Simulation summary

Compound, Space group, Functional, Remark, Calculated E_gap [eV], measured
Sr2CrO3Cl, P4/nmm, HSE06, -, 3.9, -
orthorhombic potassium rhodanide, -, HSE06, -, 5.2, -
ordered Mg0.2Cd0.8O, I-4, HSE06, -, 1.6, -
rubidium arsenate, Pnma, HSE06, -, 5.2, -
C16H17NO2S, P21, HSE06, -, 4.8, -
RhP, Pnma, r2SCAN, -, 0.0, "RhP (phase not stated): band gap 0 eV (a metal, no gap)"
CsPbHoCl6, P312, HSE06, 4f levels left out, 5.6, -
NiInTaSe3, P21/m, HSE06, -, 0.0, -
anti-CdCl2-type caesium oxide, -, HSE06, -, 2.3, band gap 2.0 eV (n-type)
Bi2CuO3(SO4), C2/c, HSE06, -, 3.9, -
K2CeScSe4, P2/m, HSE06, -, 2.5, -
EuHgSn, P63mc, HSE06, -, 0.0, -